When Ge2O3 [R-3] is calculated with vdW-DF, the calculated energy band gap is 3.19 eV.
When a neutral uranium-site vacancy in U2N2Te [P-3m1] (30-atom host supercell, chemical potentials taken from the elemental phases) is calculated with MACE-MPA-0 (machine-learned potential), the E_form is 3.12 eV.